First-principles data

We ran r2SCAN meta-GGA on Lu2Rh3Cd in P-3m1 and found that its CIELAB lightness is 77, its color coordinate a* is 0.00, its b* (CIELAB color) is 10 and its CIELAB chroma C* is 10.
When AuMg4Sn3 in P4/mmm is calculated with r2SCAN meta-GGA, the DOS at the Fermi level is 0.35 per eV per atom.
When Cs2KNbPo4 in I-42m is calculated with r2SCAN+rVV10 shifted to the HSE06 gap, the RI at 589 nm (polarization ⊥ c) is 3.06 and the refractive index for 589 nm light polarised parallel to the c-axis is 3.11.
We ran r2SCAN meta-GGA on Ir9TiZr2 in P4/mmm and found that its cell volume per atom is 15.1 Å³ per atom.
When Ag3Sr2Zn5 in Ibam is calculated with r2SCAN meta-GGA, the principal EFG component Vzz at the Sr site is -1.05 ×10²¹ V/m², the EFG asymmetry parameter η at the Sr site is 0.74, the Sr quadrupolar coupling magnitude is 7.76 MHz and the highest Sr NQR frequency is 1.23 MHz.
We ran r2SCAN meta-GGA on CrIr4V3 in Cmmm and found that its Im ε_inter at ħω = 3 eV is 32 and its Im ε_inter at ħω = 5 eV is 11.
When CaOSeZn in Pnma is calculated with r2SCAN meta-GGA, the Zn quadrupolar coupling magnitude is 20.0 MHz, the highest Zn NQR frequency is 5.79 MHz, the principal EFG component Vzz at the O site is 5.66 ×10²¹ V/m², the EFG asymmetry parameter η at the O site is 0.68, the O quadrupolar coupling magnitude is 3.50 MHz and the highest O NQR frequency is 0.977 MHz.
When F7InK3 in Cm is calculated with r2SCAN meta-GGA, the saturation magnetization is 0.062 T.
We ran r2SCAN meta-GGA on Co3Ga4Mg2 in Fmmm and found that its E_form is -0.14 eV/atom.
When BiPd2SnSr in P4/nmm is calculated with r2SCAN meta-GGA, the N(EF) with SOC is 0.52 per eV per atom.
We ran r2SCAN meta-GGA on CoGa4 in R-3m and found that its spectral reflectance R(λ) at 450 nm is 67 %, its spectral reflectance R(λ) at 550 nm is 65 %, its spectral reflectance R(λ) at 633 nm is 63 % and its spectral reflectance R(λ) at 650 nm is 63 %.
When B3Fe5 in I4/mcm is calculated with r2SCAN meta-GGA, the spectral reflectance R(λ) at 450 nm is 52 %, the spectral reflectance R(λ) at 550 nm is 53 %, the spectral reflectance R(λ) at 633 nm is 54 % and the spectral reflectance R(λ) at 650 nm is 55 %.